First-principles data

| Formula | Case | Method | Remark | Energy of adsorption before reaction (negative = favourable) [eV] | Relative energy of the separated products (separated reactants = 0) [eV] | Reaction energy from separated reactants to adsorbed products [eV] | Desorption energy E_des of the volatile product [eV] |
|---|---|---|---|---|---|---|---|
| α-cristobalite SiO2(101) with 4.9 single silanols per nm² | etch step (*O)SiF2(CH3) + HCl(g) → *OH + SiClF2(CH3)(g) (HCl breaking the last Si-O back bond), 1.63 nm² cell | RPBE//r2SCAN+rVV10 | not checked against measurements | -0.02 | 0.15 | 0.23 | -0.08 |